formula; space group; method; μ(m*_DOS/m0)^(3/2) for holes [cm²/Vs]; basal-plane hole mobility (tetragonal, trigonal or hexagonal crystal) [cm²/Vs]
chalcopyrite MgSiP2; I-42d, #122; PBEsol, with HSE06's band energies; 85; 220
2H-CuScO2; P63/mmc; PBEsol, with HSE06's band energies; 240; 6
wurtsalt ZnZrN2; -; PBEsol, with HSE06's band energies; 83; 140
AgAl3As2Se2; P-4m2, #115; PBEsol, with HSE06's band energies; 45; 63
MgCdSn2P4; I-4, #82; PBEsol, with HSE06's band energies; 90; 150
Zn2SnS4; I-42m; PBEsol, with HSE06's band energies; 43; 25
chalcopyrite ZnGeP2; I-42d, #122; PBEsol, with HSE06's band energies; 150; 430
Ag2InAlO4; P-3m1, #164; PBEsol, with HSE06's band energies; 500; 14